| crystal | symmetry | system | functional | remark | result |
|---|---|---|---|---|---|
| the reaction CH3CH* → CH3* + CH* on Al/Rh-terminated RhAl(110) | - | - | r2SCAN+rVV10//rev-vdW-DF2 | not checked against measurements | reaction energy for separately adsorbed reactants and products 0.28 eV |
| amorphous In-Zn oxide (In:Zn = 1:3) | - | O atom (bonded to 4 Zn; 2.55 Å from the defect) at an O vacancy (charge 0; the missing O was bonded to 1 In and 3 Zn; nearest metals Zn at 1.6 Å, Zn at 1.8 Å, In at 1.9 Å, Zn at 3.1 Å and Zn at 3.2 Å) | r2SCAN | not checked against measurements; a learned potential made the glass; it may ionize in a larger cell; with the core hole its sign may differ | initial-state oxygen 1s core-electron binding energy minus its mean value in the film without defects 0.21 eV; initial-state O 1s core-level shift (CLS) from the same atom's binding energy in the pristine structure 0.18 eV |
| antipolar orthorhombic (Pbca) Hf0.5Zr0.5O2 with Ti on 6.25% of the cation sites | - | clamped to the polar phase's (001) plane at 0% biaxial strain, in its own lowest orientation, one quasi-random Hf15Zr15Ti2O64 cell | r2SCAN+rVV10 | not checked against measurements | energy relative to the polar orthorhombic Pca2_1 film -12.2 meV per formula unit |
| Si (silicon) | - | Mn_Si defect, net spin 2 μB at charge +1 and 3 μB at charge 0 | HISS | may be a broken-symmetry spin state; such values missed their lab check | photoluminescence linewidth at 0 K for recombination of a valence-band hole with the defect in charge state 0 0.13 eV |
| C in place of one Si atom 5.1 Å below the Si-terminated C49-TiSi2(021) surface | - | axes a < c < b | rev-vdW-DF2 | the real surface would probably be partly covered by its own adatoms | z(C) − z(top atoms of clean surface) -4.80 Å; C displacement from the ideal lattice site 0.33 Å; shortest d(C–Si) 2.08 Å; shortest d(C–Ti) 2.35 Å; atoms-in-molecules (AIM) charge of carbon -1.53 e; maximum displacement of the host atoms 0.21 Å |
| Mg2Ni3P | R-3m | r2SCAN structure | HSE06 + Boltzmann transport with a constant relaxation time | the same calculation in r2SCAN missed its lab check on Hall coefficients for a constant mean free path; so anisotropic that a polycrystal's value can lie far from the mean | low-field ordinary Hall constant at 295 K for a field applied along the a direction (positive if hole-like) -1.77 ×10⁻¹⁰ m³/C; ordinary weak-field Hall coefficient at 295 K with the field along the c axis (negative for electron-like carriers) -4.21 ×10⁻¹⁰ m³/C; direction-averaged initial slope dρ_H/dB of the ordinary Hall resistivity at 295 K (negative if electron-like) -2.58 ×10⁻¹⁰ m³/C |
| amorphous indium gallium zinc oxide with an atomic ratio of In:Ga:Zn = 3:1:2 | - | O atom (bonded to 2 In, 1 Ga and 1 Zn; 2.79 Å from the defect) at interstitial H (charge -1; as a hydroxyl; nearest metals Zn at 2.3 Å, Ga at 2.4 Å, Zn at 2.7 Å, In at 2.8 Å and Ga at 2.8 Å) | HSE06 on r2SCAN geometries | such values missed their lab check; a learned potential made the glass; it may ionize in a larger cell; metals trap two of the electrons, and in HSE06 such forms are almost never as stable as charge +1; includes a lasting rearrangement of the glass | ¹⁷O C_Q 3.47 MHz |
| (100) surface of copper carrying 1.0 Cl per nm² on the terrace | - | etch step *CuCl + *Cl → CuCl2(g) (the Cu is an adatom, and takes Cl from the terrace), 1.01 nm² cell | r2SCAN+rVV10 | - | Cu-Cl separation at the saddle point (bond formed in the reaction) 2.65 Å; Cu–Cl separation at the saddle point (shortest of 3 bonds broken in the reaction) 2.42 Å; Cu–Cl separation at the saddle point (longest of 3 bonds broken in the reaction) 2.69 Å; lower bound on the imaginary frequency of the transition state 40 cm^-1 |
| dissociative electron attachment to gas-phase CF3COOH yielding H⁻ and CF3CO2 | - | parent molecule: trifluoroacetic acid | ωB97M-V//ωB97X-D3(BJ) | not checked against measurements | thermodynamic energy threshold E_thr at 0 K 4.09 eV |
| amorphous indium gallium zinc oxide with an atomic ratio of In:Ga:Zn = 2:1:1 | - | O atom (bonded to 3 In and 1 Zn; to 3 In without the defect; 3.37 Å from the defect) at interstitial H (charge -1; as a hydroxyl; nearest metals In at 2.5 Å, In at 2.7 Å, Zn at 2.7 Å, In at 2.8 Å and Ga at 3.0 Å) | HSE06 on r2SCAN geometries | such values missed their lab check; a learned potential made the glass; metals trap two of the electrons, and in HSE06 such forms are almost never as stable as charge +1; includes a lasting rearrangement of the glass | ¹⁷O C_Q -2.83 MHz |
| the gas-phase ligand exchange AlH(CH3)2 + SiH3N(CH3)2 → AlH(N(CH3)2)(CH3) + SiH3CH3 | - | - | PBE0-D3(BJ)//ωB97X-D3(BJ) | not checked against measurements | enthalpy of reaction at 298 K -50.7 kJ mol⁻¹ |
| the gas-phase addition MoOCl3 + H2 → MoH(OH)Cl3 | - | - | r2SCAN-D4//ωB97X-D3(BJ) | not checked against measurements | enthalpy of reaction at 298 K 72.0 kJ mol⁻¹ |
| SiF3 adsorbed on the Co/Si-terminated CoSi(100) surface | - | - | RPBE//rev-vdW-DF2 | the same calculation in rev-vdW-DF2 missed its lab check | formation energy relative to HF(g), SiH4(g) and H2(g) -4.05 eV |
| 3-atom Rh nanocluster on the Ge(100)-(2×1) surface whose dimer atoms are each terminated by one H | - | lowest form found, including any reaction with the surface | PBEsol | the same calculation in r2SCAN+rVV10 missed its lab check; it reacts with the surface, and a lower structure may well be missing | energy gain per atom on clustering of isolated adatoms (positive if clustering is favorable) 0.98 eV; energy per metal atom referenced to the bulk phase of the metal 0.60 eV; per-atom atomisation energy of the adsorbed cluster into gas-phase atoms, leaving the clean slab 6.08 eV |
| Ti-doped polar orthorhombic HfO2 (Pca2₁) with Ti on 3.12% of cation sites | - | stress-free, one quasi-random Hf31TiO64 cell, uniform polarization reversal with the polar and spacer layers swapping roles | r2SCAN | the same calculation in r2SCAN+rVV10 missed its lab check; real films switch at far lower fields | intrinsic coercive field from the maximum slope of the switching path, forward 18.0 MV/cm; intrinsic switching field from the maximum slope of the energy path, backward 18.0 MV/cm |
| electron-attachment-induced dissociation of gaseous CrH into H⁻ and a neutral chromium atom | - | - | ωB97M-V//ωB97X-D3(BJ) | not checked against measurements | thermodynamic energy threshold E_thr at 0 K 1.49 eV |